CaLaPtGa intermetallic [No. 38] / r2SCAN / 5d-projected electron count per La site in the occupied bands: 2.2 / occupied La 5d band centre relative to E_F: -2.26 eV / 4f-projected electron count per La site in the occupied bands: 0.2 / occupied La 4f band centre relative to E_F: -1.92 eV / 5d-projected electron count per Pt site in the occupied bands: 9.0 / occupied Pt 5d band centre relative to E_F: -3.41 eV
calcium aluminum phosphide Ca₃AlP₃ [No. 64] / r2SCAN shifted to the HSE06 gap / refractive index along the a axis at 589 nm: 3.18 / refractive index along the b axis at 589 nm: 3.06 / index of refraction for c-polarized light (589 nm): 3.13
NaLuRuH6 [F-43m], 99Ru Mössbauer spectrum / r2SCAN / Ru Mössbauer isomer shift with respect to ruthenium metal: -0.08 mm/s / quadrupolar coupling constant at the Ru nucleus: 0.00 mm/s
lanthanum zinc silicide La₃Zn₄Si₄ [No. 71] / r2SCAN / average volume per atom: 20.5 Å³/atom